{"compound": "Li3NbOCl5", "space_group": "Cmmm", "method": "r2SCAN+rVV10", "net magnetization [μB/atom]": 0.0}
{"compound": "tetragonal SrPt2Cd2", "space_group": "I4/mmm", "method": "r²SCAN", "net magnetization [μB/atom]": 0.0}
{"compound": "tetragonal Li4TcO5", "space_group": "I4/m", "method": "r²SCAN", "net magnetization [μB/atom]": 0.0}
{"compound": "orthorhombic KCu2TaSe4", "space_group": "Ama2", "method": "r2SCAN+rVV10", "net magnetization [μB/atom]": 0.0}
{"compound": "hexagonal CaPt3Al2", "space_group": "P6/mmm", "method": "GGA-PBE", "net magnetization [μB/atom]": 0.0}
{"compound": "Bi2ThO3S2", "space_group": "P4/nmm", "method": "r2SCAN+rVV10", "net magnetization [μB/atom]": 0.0}
{"compound": "trigonal In3Ta3O6(BO3)2", "space_group": "P31m", "method": "r2SCAN+rVV10", "net magnetization [μB/atom]": 0.0}
{"compound": "cubic LiCu", "space_group": "Pm-3m", "method": "r²SCAN", "net magnetization [μB/atom]": 0.0}